DFT results

AlN (wurtzite), Sc content 27.1% of cation sites, film orientation (0001), biaxial strain -1%, one Al35Sc13N48 SQS, switching path: uniform, via layered hexagonal / LDA (remark: the same calculation in r2SCAN+rVV10 missed its lab check; real films switch at far lower fields) / forward intrinsic coercive field (maximum-slope estimate from the switching path): 28.1 MV/cm / theoretical intrinsic coercivity from the steepest slope of the polarization-reversal path, backward: 27.8 MV/cm